Calculated properties

CdHgSSe in Cm, neutral cadmium-on-mercury antisite (Cd_Hg) (next to 3 S and 1 Se), 32-atom cell, μi = μi(pure element); PBEsol+D3 (remark: doubtful: it includes the strain energy of another functional's geometry); energy of formation: -0.6 eV
kesterite Cu2ZnGeS4 in I-4, Pd substituting for Zn, 1 in 5; GGA-PBEsol (remark: doubtful); energy of substitution: 1.7 eV
TiIr2 in Fd-3m; MACE-MPA-0 (machine-learned potential); VRH Poisson's ratio: 0.332; aggregate compressional wave velocity VP: 4.764 km s⁻¹; aggregate shear-wave velocity VS: 2.389 km s⁻¹; Debye temperature ΘD from the average sound velocity: 316.7 K
Sn5Te6 in C2/m, (1 1 0) slab, thickness t = 6.2 Å; HSE06; near-Fermi-level density of states (DOS, window half-width ≈ 0.2 eV): 0.319 states/eV per atom
NbPtGe in Pnma, (0 0 1) slab, thickness t = 15.0 Å; TM; near-Fermi-level density of states (DOS, window half-width ≈ 0.2 eV): 0.627 states/eV per atom
Ba2Ir2AlIn7 in P2/m; r²SCAN; calculated energy gap: 0.0 eV
Sc5SbSe5, (100)-oriented film, thickness: approx. 12 Å, indexing: ordered cell, substitution: Al for outermost Sc; optB88-vdW; near-Fermi-level density of states (DOS, window half-width ≈ 0.2 eV): 0.237 states/eV per atom
CaHg2 in P6/mmm; GGA-PBEsol; near-Fermi-level density of states (DOS, window half-width ≈ 0.4 eV): 0.456 states/eV per atom